DFT results

[hybrid DFT (HSE06)] CdSbO2Cl (#11), (110) facet, slab thickness = 9.9 Å: calculated minimum direct energy gap = 3.582 eV
[r2SCAN+rVV10] MgTi3Co4 (#166) (remark: doubtful): electronic DOS in a window of about ±0.4 eV centered on the Fermi energy = 0.379 states/eV per atom, spin polarization near the Fermi level = 66.45 %, largest on-site spin moment = 1.178 μB
[DFT (r2SCAN)] Sc3P2 (#62): formation energy per atom = -1.45 eV/atom
[DFT-PBEsol] Ga3AlN2P2 (#156), substitutional O on the N site (O(N)) (next to 1 Al and 3 Ga), 1 out of 8: energy of substitution = -1.74 eV
[vdW-DF3-opt1] BeCd3Zn2Te6 (#1), neutral Zn vacancy (V(Zn)) (site 1 of 2), supercell size: 24 atoms: calculated widest gap in the density of states around EF = 1.046 eV, calculated gap between the highest occupied and lowest unoccupied levels = 0.000 eV
[SevenNet-0 (machine-learned potential)] RbLiZnO2 (#12): formation energy per atom = -1.53 eV/atom
[r2SCAN+rVV10] Al2Se3 (#156), sheet, 1 ML: formation energy per atom = -0.92 eV/atom
[r2SCAN+SOC] Ti4C2SbP (#187), neutral P vacancy (V(P)), vs. pure elements, 32 atoms/cell: ΔEf = 2.66 eV
[DFT (r2SCAN)] Mg2BiN (#166), (11-20) facet, slab thickness = 4.9 Å (remark: doubtful): electronic DOS in a window of about ±0.2 eV centered on the Fermi energy = 0.313 states/eV per atom
[MACE-MPA-0+D3(BJ) (machine-learned potential)] Rb2TlP (#38): average volume per atom = 36.1 Å³ per atom
[DFT (r2SCAN)] Sr4TaSbN2O6 (#38): enthalpy of mixing ΔH_mix from the Cmcm end members Sr2TaNO3 and Sr2SbNO3 = -28.52 meV/atom
[hybrid DFT (HSE06)] Sr5Mg (#189), (10-10) facet, slab thickness = 12.1 Å (remark: doubtful: it includes the strain energy of another functional's geometry): surface formation energy = 0.36 J/m^2